Simulation summary

V2LuYO8 (space group I-4m2, No. 119) by TPSS (remark: doubtful: it includes the strain energy of another functional's geometry) → energy of mixing from LuVO4 and YVO4 in the I41/amd structure 1.736 meV/atom